Relaxed structures from a DFT study of Mn on Si's site at the 30° Shockley partial in Si (Fd-3m)

They can include metastable forms and reference structures, such as a clean host or a free molecule. Learned potentials proposed many of the starting structures, and made any amorphous part.

The defect in the perfect supercell (MnSi575, charge -1, net moment 4 μB), relaxed in r2SCAN:
576
Lattice="20.0042 -18.8602 0 20.0042 18.8602 0 0 0 15.3993" pbc="T T T"
Si 22.223 -15.72 0
Si 22.224 -13.362 0.002
Si 17.78 -12.576 -0.001
Si 24.446 -12.575 0.004
Si 17.781 -10.218 0.001
Si 24.447 -10.218 0.007
Si 13.336 -9.431 -0.001
Si 20.003 -9.432 0.003
Si 26.667 -9.43 0.008
Si 13.336 -7.073 0
Si 20.001 -7.074 0.003
Si 26.625 -7.072 0.033
Si 8.892 -6.286 -0.002
Si 15.558 -6.287 0.001
Si 22.222 -6.288 0.005
Si 28.829 -6.293 0.035
Si 8.891 -3.928 -0.001
Si 15.558 -3.929 0.002
Si 22.225 -3.93 0.003
Si 28.89 -3.936 -0.001
Si 11.113 -3.142 0.001
Si 17.781 -3.145 0.002
Si 24.448 -3.144 0.002
Si 4.444 -0.786 -0.002
Si 11.113 -0.784 0.002
Si 17.782 -0.788 0.003
Si 24.449 -0.787 0
Si 6.667 0 0.001
Si 13.336 0.002 0.003
Si 20.004 -0.001 0.002
Si 6.667 2.357 0.002
Si 13.336 2.36 0.004
Si 20.004 2.357 0.002
Si 8.89 3.144 0.004
Si 15.561 3.141 0.004
Si 22.227 3.143 0
Si 8.89 5.5 0.005
Si 15.561 5.497 0.006
Si 22.227 5.501 -0.001
Si 11.112 6.289 0.009
Si 17.783 6.286 0.002
Si 11.117 8.644 0.008
Si 17.783 8.643 0.001
Si 13.36 9.374 0.044
Si 20.005 9.429 -0.001
Si 13.356 11.692 0.008
Si 18.889 -15.721 1.922
Si 18.89 -13.363 1.924
Si 25.561 -13.359 1.929
Si 14.446 -12.576 1.922
Si 21.112 -12.576 1.927
Si 14.447 -10.218 1.924
Si 21.113 -10.219 1.929
Si 27.783 -10.215 1.932
Si 10.003 -9.43 1.922
Si 16.669 -9.431 1.926
Si 23.334 -9.432 1.931
Si 10.004 -7.072 1.923
Si 16.668 -7.074 1.927
Si 23.315 -7.074 1.942
Si 30.001 -7.073 1.928
Si 12.225 -6.286 1.924
Si 18.89 -6.288 1.929
Si 25.527 -6.287 1.95
Si 32.237 -6.317 1.897
Si 32.224 -3.955 1.886
Si 5.556 -3.928 1.922
Si 12.224 -3.929 1.925
Si 18.892 -3.931 1.928
Si 25.557 -3.929 1.929
Si 34.443 -3.158 1.905
Si 7.779 -3.143 1.924
Si 14.447 -3.143 1.926
Si 21.114 -3.145 1.928
Si 27.782 -3.144 1.921
Si 1.109 -0.788 1.92
Si 7.779 -0.785 1.925
Si 14.447 -0.785 1.928
Si 21.115 -0.787 1.927
Si 27.781 -0.787 1.924
Si 34.446 -0.798 1.912
Si 3.332 -0.001 1.923
Si 10.002 0 1.927
Si 16.671 -0.002 1.928
Si 23.338 -0.001 1.925
Si 30.005 -0.001 1.914
Si 36.668 -0.008 1.916
Si 3.333 2.356 1.925
Si 10.002 2.357 1.929
Si 16.671 2.355 1.929
Si 23.338 2.357 1.924
Si 30.004 2.356 1.919
Si 36.671 2.351 1.919
Si 5.555 3.144 1.927
Si 12.224 3.143 1.931
Si 18.893 3.142 1.927
Si 25.561 3.143 1.923
Si 32.228 3.139 1.917
Si 12.226 5.499 1.933
Si 18.893 5.5 1.927
Si 25.561 5.501 1.923
Si 32.228 5.497 1.921
Si 7.779 6.288 1.93
Si 14.459 6.255 1.948
Si 21.116 6.287 1.925
Si 27.783 6.288 1.921
Si 21.117 8.644 1.924
Si 27.784 8.645 1.922
Si 10.003 9.43 1.932
Si 16.672 9.425 1.928
Si 23.339 9.43 1.923
Si 16.68 11.785 1.916
Si 23.341 11.788 1.922
Si 18.9 12.568 1.925
Si 25.563 12.575 1.922
Si 18.886 14.926 1.913
Si 21.109 15.714 1.919
Si 14.462 8.6 1.955
Si 20.002 -16.505 3.847
Si 22.225 -15.718 3.85
Si 15.557 -13.363 3.847
Si 17.779 -12.576 3.849
Si 11.113 -10.217 3.847
Si 13.336 -9.431 3.849
Si 13.335 -7.073 3.849
Si 8.894 -6.286 3.847
Si 8.891 -3.928 3.849
Si 28.895 -3.933 3.845
Si 35.557 -3.936 3.834
Si 31.122 -3.158 3.82
Si 4.444 -3.143 3.847
Si 4.445 -0.785 3.848
Si 31.116 -0.796 3.834
Si 37.782 -0.791 3.842
Si 26.671 0 3.848
Si 33.338 -0.008 3.838
Si 26.671 2.357 3.848
Si 33.338 2.351 3.842
Si 22.226 3.143 3.849
Si 28.894 3.145 3.844
Si 35.56 3.139 3.845
Si 22.227 5.5 3.849
Si 28.894 5.502 3.846
Si 24.45 6.287 3.847
Si 31.117 6.286 3.845
Si 24.451 8.645 3.847
Si 26.673 9.433 3.846
Si 13.327 11.786 3.844
Si 20.012 11.787 3.848
Si 26.677 11.79 3.845
Si 15.555 12.566 3.837
Si 22.233 12.573 3.849
Si 22.225 14.931 3.844
Si 17.776 15.711 3.84
Si 20.001 18.857 3.845
Si 22.227 -13.36 3.852
Si 24.449 -12.573 3.854
Si 17.78 -10.219 3.851
Si 24.45 -10.216 3.856
Si 20.002 -9.432 3.854
Si 26.673 -9.43 3.857
Si 19.994 -7.074 3.858
Si 26.67 -7.072 3.858
Si 15.556 -6.287 3.851
Si 22.212 -6.288 3.864
Si 28.897 -6.291 3.858
Si 15.557 -3.929 3.852
Si 22.224 -3.93 3.854
Si 11.114 -3.142 3.851
Si 17.78 -3.145 3.852
Si 24.447 -3.143 3.852
Si 11.114 -0.785 3.852
Si 17.781 -0.788 3.853
Si 24.448 -0.786 3.851
Si 6.668 0.001 3.85
Si 13.336 0 3.854
Si 20.003 -0.001 3.851
Si 6.668 2.359 3.852
Si 13.336 2.357 3.856
Si 20.004 2.356 3.851
Si 8.891 3.145 3.854
Si 15.564 3.13 3.862
Si 8.892 5.503 3.855
Si 15.566 5.482 3.868
Si 11.115 6.289 3.858
Si 17.784 6.284 3.854
Si 11.114 8.646 3.858
Si 17.784 8.643 3.852
Si 13.339 9.426 3.858
Si 20.007 9.429 3.851
Si 18.891 -15.719 5.772
Si 18.892 -13.361 5.774
Si 25.563 -13.357 5.779
Si 14.446 -12.576 5.772
Si 21.115 -12.574 5.777
Si 14.446 -10.218 5.774
Si 21.116 -10.216 5.778
Si 27.786 -10.212 5.783
Si 10.003 -9.429 5.772
Si 16.668 -9.432 5.776
Si 23.339 -9.43 5.781
Si 10.003 -7.072 5.773
Si 16.663 -7.074 5.777
Si 23.338 -7.072 5.782
Si 30.007 -7.069 5.789
Si 12.225 -6.286 5.775
Si 18.883 -6.288 5.78
Si 25.564 -6.288 5.785
Si 32.234 -6.29 5.775
Si 5.558 -3.927 5.771
Si 12.224 -3.929 5.776
Si 18.89 -3.931 5.777
Si 25.562 -3.93 5.776
Si 32.225 -3.932 5.756
Si 7.78 -3.141 5.774
Si 14.446 -3.143 5.777
Si 21.112 -3.144 5.777
Si 27.787 -3.147 5.773
Si 34.45 -3.149 5.762
Si 1.11 -0.786 5.771
Si 7.78 -0.784 5.775
Si 14.447 -0.786 5.779
Si 21.114 -0.786 5.776
Si 27.783 -0.788 5.772
Si 34.449 -0.791 5.765
Si 3.333 0.001 5.773
Si 10.003 0.003 5.777
Si 16.672 -0.007 5.781
Si 23.336 0.001 5.774
Si 30.007 -0.004 5.761
Si 36.672 -0.004 5.768
Si 16.674 2.348 5.784
Si 3.334 2.358 5.775
Si 10.003 2.361 5.779
Si 23.337 2.358 5.774
Si 30.005 2.355 5.766
Si 36.673 2.354 5.77
Si 5.557 3.146 5.777
Si 12.226 3.147 5.781
Si 18.894 3.141 5.777
Si 25.559 3.145 5.771
Si 32.228 3.141 5.767
Si 12.226 5.505 5.784
Si 18.896 5.498 5.777
Si 25.56 5.502 5.772
Si 32.228 5.498 5.77
Si 7.782 6.29 5.781
Si 14.45 6.288 5.783
Si 21.118 6.285 5.775
Si 27.781 6.293 5.768
Si 14.446 8.647 5.787
Si 21.119 8.643 5.774
Si 27.783 8.649 5.77
Si 10.006 9.433 5.786
Si 16.671 9.43 5.776
Si 23.342 9.43 5.772
Si 16.668 11.789 5.766
Si 23.351 11.788 5.768
Si 18.894 12.572 5.769
Si 25.57 12.575 5.77
Si 18.891 14.93 5.766
Si 21.114 15.716 5.769
Si 20.005 -16.503 7.697
Si 22.227 -15.716 7.7
Si 15.558 -13.361 7.697
Si 22.229 -13.358 7.701
Si 17.78 -12.575 7.699
Si 24.452 -12.571 7.704
Si 11.113 -10.216 7.697
Si 17.781 -10.217 7.7
Si 24.453 -10.213 7.706
Si 13.335 -9.43 7.699
Si 20.003 -9.431 7.702
Si 26.677 -9.426 7.71
Si 13.334 -7.073 7.7
Si 19.999 -7.074 7.701
Si 26.679 -7.068 7.712
Si 8.893 -6.285 7.699
Si 15.555 -6.287 7.702
Si 22.221 -6.288 7.702
Si 28.907 -6.287 7.725
Si 8.891 -3.928 7.699
Si 15.557 -3.93 7.702
Si 22.225 -3.93 7.7
Si 28.897 -3.929 7.701
Si 35.562 -3.93 7.691
Si 4.447 -3.141 7.696
Si 11.113 -3.141 7.701
Si 17.781 -3.147 7.704
Si 24.447 -3.143 7.699
Si 31.121 -3.144 7.685
Si 4.447 -0.783 7.698
Si 11.114 -0.784 7.702
Si 17.782 -0.791 7.705
Si 24.448 -0.786 7.697
Si 31.115 -0.785 7.688
Si 37.785 -0.787 7.694
Si -0.001 0 7.696
Si 6.669 0.003 7.7
Si 13.336 0.003 7.704
Si 20.004 -0.001 7.702
Si 26.67 0.001 7.695
Si 33.339 -0.002 7.691
Si 6.67 2.361 7.702
Si 13.336 2.361 7.707
Si 20.005 2.356 7.702
Si 26.671 2.359 7.695
Si 33.339 2.356 7.693
Si 8.893 3.149 7.704
Si 15.56 3.143 7.704
Si 22.227 3.143 7.7
Si 35.562 3.142 7.695
Si 28.89 3.154 7.685
Si 8.894 5.507 7.707
Si 15.56 5.5 7.706
Si 22.228 5.5 7.7
Si 28.892 5.508 7.69
Si 11.117 6.295 7.71
Si 17.784 6.286 7.7
Si 24.451 6.288 7.698
Si 31.117 6.287 7.695
Si 17.783 8.644 7.7
Si 24.452 8.645 7.698
Si 11.116 8.653 7.715
Si 13.34 9.438 7.716
Si 20.008 9.43 7.697
Si 26.674 9.432 7.697
Si 13.333 11.798 7.708
Si 20.025 11.788 7.684
Si 26.676 11.789 7.698
Si 15.563 12.572 7.695
Si 22.242 12.574 7.689
Si 22.23 14.932 7.694
Si 17.781 15.715 7.692
Si 18.892 -15.717 9.622
Si 18.893 -13.36 9.624
Si 25.565 -13.354 9.629
Si 14.447 -12.573 9.622
Si 21.115 -12.573 9.626
Si 14.447 -10.216 9.623
Si 21.117 -10.216 9.627
Si 27.792 -10.206 9.637
Si 10.002 -9.43 9.623
Si 16.67 -9.431 9.625
Si 23.339 -9.429 9.63
Si 30.015 -9.416 9.644
Si 10.002 -7.072 9.624
Si 16.668 -7.073 9.626
Si 23.331 -7.072 9.626
Si 12.224 -6.286 9.625
Si 18.891 -6.289 9.627
Si 25.551 -6.286 9.629
Si 5.557 -3.927 9.622
Si 12.224 -3.929 9.626
Si 18.893 -3.932 9.627
Si 25.558 -3.928 9.623
Si 32.226 -3.922 9.614
Si 7.78 -3.141 9.624
Si 14.447 -3.143 9.627
Si 21.115 -3.145 9.626
Si 27.78 -3.142 9.624
Si 34.452 -3.144 9.616
Si 1.114 -0.784 9.62
Si 7.78 -0.783 9.625
Si 14.447 -0.785 9.628
Si 21.116 -0.787 9.626
Si 27.78 -0.783 9.619
Si 34.451 -0.787 9.616
Si 3.336 0.003 9.623
Si 10.003 0.004 9.627
Si 16.671 -0.001 9.627
Si 23.338 -0.001 9.624
Si 29.995 0.028 9.598
Si 36.674 -0.001 9.619
Si 3.337 2.361 9.625
Si 10.004 2.362 9.629
Si 16.671 2.356 9.628
Si 23.338 2.357 9.624
Si 29.998 2.376 9.607
Si 36.674 2.357 9.62
Si 5.559 3.148 9.627
Si 18.893 3.143 9.626
Si 25.561 3.144 9.622
Si 32.228 3.145 9.617
Si 12.225 3.153 9.632
Si 12.226 5.512 9.638
Si 18.894 5.501 9.626
Si 25.561 5.501 9.622
Si 32.229 5.501 9.62
Si 7.784 6.295 9.633
Si 14.452 6.291 9.631
Si 21.117 6.287 9.624
Si 27.784 6.288 9.62
Si 14.448 8.649 9.643
Si 21.118 8.645 9.623
Si 27.784 8.645 9.622
Si 16.675 9.432 9.624
Si 23.34 9.431 9.622
Si 16.716 11.79 9.598
Si 23.342 11.789 9.62
Si 18.926 12.575 9.605
Si 25.564 12.575 9.622
Si 18.898 14.932 9.616
Si 21.119 15.719 9.619
Si 30.022 -7.059 9.662
Si 32.254 -6.28 9.652
Si 20.006 -16.501 11.547
Si 22.227 -15.715 11.549
Si 15.559 -13.359 11.547
Si 17.781 -12.574 11.549
Si 11.113 -10.217 11.547
Si 13.336 -9.431 11.549
Si 13.336 -7.073 11.55
Si 26.668 -7.062 11.55
Si 8.891 -6.286 11.548
Si 8.891 -3.928 11.549
Si 28.893 -3.926 11.546
Si 35.57 -3.929 11.539
Si 4.445 -3.141 11.547
Si 31.096 -3.085 11.507
Si 4.446 -0.784 11.548
Si 24.449 -0.787 11.549
Si 37.789 -0.784 11.543
Si 31.1 -0.746 11.515
Si 0.001 0.002 11.545
Si 26.672 0 11.547
Si 33.337 0.001 11.54
Si 26.671 2.358 11.546
Si 33.34 2.357 11.542
Si 22.227 3.143 11.549
Si 28.894 3.145 11.543
Si 35.562 3.144 11.545
Si 22.227 5.501 11.549
Si 28.894 5.502 11.546
Si 24.45 6.287 11.547
Si 31.117 6.286 11.546
Si 24.451 8.645 11.547
Si 20.007 9.43 11.548
Si 26.673 9.431 11.547
Si 13.429 11.825 11.546
Si 20.011 11.788 11.545
Si 26.674 11.789 11.547
Si 15.623 12.575 11.513
Si 22.232 12.574 11.546
Si 22.227 14.932 11.546
Si 17.784 15.72 11.54
Si 22.229 -13.357 11.551
Si 24.451 -12.57 11.554
Si 17.782 -10.216 11.55
Si 24.455 -10.212 11.556
Si 20.004 -9.431 11.552
Si 26.678 -9.422 11.562
Si 20.002 -7.074 11.552
Si 15.557 -6.287 11.551
Si 22.223 -6.287 11.553
Si 28.89 -6.285 11.585
Si 15.558 -3.929 11.551
Si 22.226 -3.93 11.551
Si 11.113 -3.142 11.55
Si 17.781 -3.145 11.552
Si 24.449 -3.144 11.55
Si 11.114 -0.784 11.552
Si 17.782 -0.788 11.552
Si 6.669 0.004 11.55
Si 13.336 0.003 11.552
Si 20.004 -0.001 11.551
Si 6.671 2.362 11.552
Si 13.336 2.36 11.554
Si 20.005 2.357 11.551
Si 15.56 3.142 11.553
Si 8.894 3.153 11.554
Si 8.897 5.512 11.558
Si 15.561 5.499 11.554
Si 11.119 6.314 11.563
Si 17.783 6.287 11.551
Si 17.784 8.645 11.55
Si 11.123 8.678 11.577
Si 13.351 9.468 11.568
Si 32.196 -3.887 13.384
Si 34.428 -3.148 13.449
Si 18.894 -15.715 13.472
Si 18.894 -13.358 13.474
Si 25.558 -13.363 13.479
Si 14.446 -12.575 13.472
Si 21.116 -12.573 13.476
Si 14.447 -10.218 13.473
Si 21.117 -10.215 13.477
Si 27.787 -10.22 13.486
Si 10.002 -9.43 13.472
Si 16.669 -9.431 13.475
Si 23.339 -9.429 13.479
Si 29.997 -9.401 13.499
Si 10.002 -7.072 13.473
Si 16.668 -7.074 13.476
Si 23.335 -7.071 13.478
Si 29.939 -7.05 13.544
Si 12.225 -6.286 13.474
Si 18.89 -6.288 13.477
Si 25.556 -6.287 13.482
Mn 32.218 -6.289 13.483
Si 5.557 -3.928 13.472
Si 12.224 -3.929 13.475
Si 18.892 -3.931 13.476
Si 25.559 -3.929 13.476
Si 7.779 -3.141 13.474
Si 14.447 -3.143 13.476
Si 21.115 -3.145 13.476
Si 27.782 -3.144 13.473
Si 1.109 -0.788 13.471
Si 7.78 -0.784 13.475
Si 14.447 -0.785 13.477
Si 21.115 -0.787 13.476
Si 27.782 -0.787 13.471
Si 34.457 -0.791 13.461
Si 3.331 -0.002 13.473
Si 10.002 0.003 13.476
Si 16.671 -0.002 13.477
Si 23.338 -0.001 13.474
Si 30.005 0.001 13.465
Si 36.675 0.004 13.466
Si 3.332 2.355 13.474
Si 10.003 2.361 13.478
Si 16.671 2.355 13.477
Si 23.338 2.357 13.474
Si 30.003 2.357 13.47
Si 36.677 2.359 13.469
Si 5.553 3.141 13.476
Si 12.225 3.149 13.479
Si 18.893 3.143 13.476
Si 25.561 3.143 13.472
Si 32.228 3.14 13.468
Si 12.226 5.507 13.482
Si 18.893 5.5 13.476
Si 25.561 5.501 13.472
Si 32.228 5.498 13.471
Si 7.773 6.285 13.482
Si 14.452 6.288 13.479
Si 21.116 6.287 13.474
Si 27.783 6.288 13.471
Si 14.45 8.642 13.485
Si 21.117 8.645 13.473
Si 27.784 8.645 13.472
Si 16.673 9.429 13.475
Si 23.339 9.431 13.472
Si 16.677 11.787 13.47
Si 23.342 11.788 13.472
Si 18.897 12.569 13.472
Si 25.563 12.575 13.472
Si 18.889 14.928 13.467
Si 21.112 15.715 13.47
Si 20.001 -16.508 15.397
Si 15.557 -13.363 15.397
Si 11.114 -10.217 15.397
Si 35.539 -3.953 15.374
Si 31.119 -3.16 15.353
Si 4.444 -3.143 15.397
Si 31.11 -0.799 15.39
Si 37.779 -0.796 15.391
Si 26.672 -0.001 15.397
Si 33.335 -0.012 15.385
Si 33.338 2.348 15.392
Si 26.671 2.357 15.397
Si 28.894 3.145 15.394
Si 35.56 3.139 15.394
Si 28.894 5.501 15.396
Si 24.45 6.287 15.397
Si 31.117 6.286 15.396
Si 24.45 8.645 15.397
Si 26.673 9.431 15.397
Si 20.009 11.787 15.397
Si 26.674 11.789 15.397
Si 15.546 12.544 15.396
Si 22.23 12.573 15.397
Si 22.226 14.931 15.395
Si 17.761 15.703 15.387
Si 19.998 18.854 15.395
